DFT results

- O₄SnTi (P4̄2₁m): DFT (r2SCAN) volume 11.3 A^3/atom
- BiSc₆Te₄ (Cmcm), (130) surface plane: DFT (r2SCAN) surface energy σ 0.46 J/m2
- γ′-AlCu₃, (100) surface plane: DFT (r2SCAN) surface energy σ 1.52 J/m2
- Al₅NbTi₂ (P4/mbm), double counting: fixed, bands: r2scan, kelvin: 600: r²SCAN+DMFT at 600 K with a fixed double counting, paramagnetic charge gap of the paramagnetic DMFT solution 0.0 eV, m*/m_band (DMFT) 1.14, DMFT local moment μ_loc (instantaneous) 1.705 μ_B
- chalcopyrite ZnSnP2 (I-42d), (101) surface: DFT (r2SCAN) surface energy σ 0.80 J/m2
- BiCa₂MnO₆ (P2₁/c): hybrid DFT (HSE06) computed direct band gap 1.42 eV, crystallographic density Dx 5.97 g/cm3, signed distance to the hull of all other phases (positive above) 74 meV/atom
- CoTeO3 (Pnma): DFT (r2SCAN) largest site-resolved magnetic moment 2.54 μ_B, magnetisation μ0M 0.00 T, energy of the lowest non-ferromagnetic order relative to the ferromagnetic state -17 meV per magnetic atom
- AlFe₄Si₃ (R3), (022̄1) surface plane: DFT (r2SCAN) surface energy σ 2.09 J/m2
- K2PbO2 (P-1): DD-r²SCANH with spin-orbit coupling computed VBM–CBM gap 3.78 eV
- yttrium oxytungstate (I4̄2m): DFT (r2SCAN) computed VBM–CBM gap 4.52 eV
- C₂TaTi (R3̄m): DFT (r2SCAN) E_f -0.90 eV per atom
- perovskite O₃RuY, (121) surface plane: DFT (r2SCAN) surface energy σ 1.59 J/m2